Sc₄YN₅ (space group No. 139), ε_[001] = +0.5%, uniaxial
functional: GGA-PBEsol
mean lateral strain ε_lat: -0.098 %

AlC₂N (space group No. 17)
functional: SevenNet-0 (machine-learned potential)
remark: without LO-TO splitting
maximum zone-center phonon frequency (no LO-TO splitting): 911 1/cm

Al₅Sb₄Bi (space group No. 160)
functional: GGA-PBE
m_h* (harmonic average over directions): 0.119 m_0

CuAl₂B₆ (space group No. 166)
functional: GGA-PBE
atomic volume: 8.6 Å^3/atom

LiBiPb₂O₆ (space group No. 146)
functional: MACE-MPA-0 (machine-learned potential)
Voigt–Reuss–Hill shear modulus: 37.63 GPa
VRH Young's modulus: 96.71 GPa
elastic stiffness coefficient c11: 136.4 GPa
elastic stiffness coefficient c12: 62.49 GPa
elastic stiffness coefficient c13: 41.88 GPa
elastic stiffness coefficient c33: 116.0 GPa

MnFeNi₂ (space group No. 44), +1% isotropic strain within the (001) plane
functional: GGA-PBEsol
calculated E_gap: 0.00 eV

BaSrZr2O6 (space group R3m)
functional: GGA-PBE
minimum optical phonon frequency ω_min at the Γ point (imaginary modes negative): -125.8 1/cm

TaSiC2 (space group P3m1)
functional: GGA-PBE
K_0: 206 GPa